DFT results

LaAgAs (space group P6_3/mmc)
functional: HISS
computed bandgap: 0.00 eV

Li3Sn (space group Fm-3m), at 3 GPa
functional: HSE06
computed bandgap: 0.00 eV